Computed values

## CaPdZnGa(11-20) (space group R3m, no. 160), thickness t = 4.3 Å
r2SCAN meta-GGA results
computed band gap E_g: 0.0 eV

## ordered Mg0.75Hg0.25Se (space group P-43m, no. 215), Sb replacing Se, substitution level 1/16
r2SCAN+rVV10 results
net spin magnetisation per cell: 1 Bohr magnetons
largest on-site spin moment: 0.287 Bohr magnetons

## Pt2ZnGa2 (space group P-3m1, no. 164), Ag replacing Zn, substitution level 1/6
DFT (PBEsol) results
substitution energy E_sub: 1.1 eV

## Pt2Al (space group Fm-3m), Cu substituting for Pt, 1 in 16
HSE06 hybrid DFT results
substitution energy E_sub: 1.2 eV

## Ti3NbCo8 (space group Cm), neutral Co vacancy (site 1 of 4), 36-atom cell, from the pure elements
SevenNet-l3i5 (machine-learned potential) results
energy of formation: 1.3 eV

## CaPt5Sb (space group P-1, no. 2), neutral Ca-on-Pt antisite defect (12-fold site), 42-atom cell, μ_i = μ_i(pure element)
HSE06 hybrid DFT results
remark: doubtful: it includes the strain energy of another functional's geometry
energy of formation: -2.3 eV

## chalcopyrite CuInS2 (space group I-42d, no. 122), Cr replacing In, substitution level 1/8
PBEsol+DMFT results
largest paramagnetic-state d-shell local moment at long times: 3.891 Bohr magnetons
largest instantaneous d-shell magnetic moment: 4.042 Bohr magnetons

## CdInGaO4 (space group Cm), neutral In vacancy (6-fold site), 28-atom cell
DFT-LDA results
net spin magnetisation per cell: 3.001 Bohr magnetons
largest on-site spin moment: 0.423 Bohr magnetons

## MgNi4Ga3(10-10) (space group R-3m, no. 166), thickness t = 5.9 Å
HSE06 hybrid DFT results
work function φ: 4.0 eV

## V2RhC (space group P6_3/mmc, no. 194)
r2SCAN meta-GGA results
lattice constant a: 2.853 angstrom
unit-cell parameter c: 12.89 angstrom
theoretical density: 7.924 g/cm^3
mean NN distance: 2.165 angstrom
shortest interatomic contact: 2.000 angstrom

## Co7Rh (space group Imm2, no. 44)
r2SCAN meta-GGA results
density of states within about 0.4 eV of the Fermi energy: 0.846 states/eV per atom
DOS spin polarization near E_F: -65.97 %
largest on-site spin moment: 1.941 Bohr magnetons

## La3Pt2Ge4(010) (space group C2/m, no. 12), thickness t = 6.5 Å
r2SCAN meta-GGA results
density of states within about 0.2 eV of the Fermi energy: 0.587 states/eV per atom

## Sn2Si3C4Ge(010) (space group Imm2, no. 44), thickness t = 6.9 Å
HSE06 hybrid DFT results
computed band gap E_g: 0.0 eV

## HfTaNb (space group P3m1, no. 156)
DFT-LDA results
density of states within about 0.4 eV of the Fermi energy: 1.310 states/eV per atom

## Ca2MgPAs (space group Cmc2_1, no. 36)
GLLB-SC results
direction-averaged hole mass m_h (harmonic mean): 1.140 mₑ

## H2Ti6O13 (space group C2/m, no. 12), neutral missing Ti atom (site 3 of 3), 42-atom cell, μ_i = μ_i(pure element)
MS1 results
remark: doubtful: it includes the strain energy of another functional's geometry
energy of formation: 13.0 eV

## Tl2HSBr(100) (space group P2_1/m, no. 11), thickness t = 12.0 Å
HSE06 hybrid DFT results
computed direct gap E_g,dir: 2.925 eV

## GeSbTe3, P substituting for Sb in a sheet, 1 in 8
HSE12 results
work function φ: 5.1 eV

## Hf4NbC5 (space group C2/m, no. 12), Sc replacing Hf (site 1 of 2), substitution level 1/12
OFR2 results
density of states within about 0.4 eV of the Fermi energy: 0.213 states/eV per atom

## Ru4FeAl5 (space group P4/mmm, no. 123)
r2SCAN meta-GGA results
lattice constant a: 3.023 angstrom
unit-cell parameter c: 14.44 angstrom

## In2PbF4, neutral Pb-on-In antisite defect in a sheet, 28-atom cell, μ_i = μ_i(pure element)
vdW-DF2 results
remark: doubtful: it includes the strain energy of another functional's geometry
energy of formation: 1.5 eV

## MoPd2 (space group I4/mmm, no. 139), neutral O in an interstitial position, calculated in a cell of 27 atoms
HSE06 hybrid DFT results
density of states within about 0.4 eV of the Fermi energy: 0.585 states/eV per atom

## Mg2Ni3As (space group P6_3/mmc, no. 194)
PET-OMat-S (machine-learned potential) results
remark: without LO-TO splitting
ω_max(Γ): 321 cm^-1

## CuClI (space group C2/m)
PBEsol+DMFT results
largest paramagnetic-state d-shell local moment at long times: 0.009 Bohr magnetons
largest instantaneous d-shell magnetic moment: 0.290 Bohr magnetons
quasiparticle mass renormalization: 1.002